DFT results

Task: estimate the HSE06 on r2SCAN geometries result for an In atom (with a share of the trapped electrons; neighbours O at 2.13, 2.13, 2.15 and 2.34 Å; nearest metal In at 2.92 Å; 5.3 Å from the defect) at interstitial H (charge -1; as a hydroxyl; nearest metals Zn at 2.4 Å, Ga at 2.6 Å, In at 2.6 Å, In at 2.9 Å and Zn at 3.2 Å) in InGaZnO$_4$ with an amorphous structure (remark: such values missed their lab check, which had only other elements; a learned potential made the glass; it may ionize in a larger cell; metals trap two of the electrons, and in HSE06 such forms are almost never as stable as charge +1; includes a lasting rearrangement of the glass).
Answer: ¹¹⁵In quadrupolar coupling constant C_Q -149 MHz and asymmetry parameter of the nuclear quadrupole interaction 0.42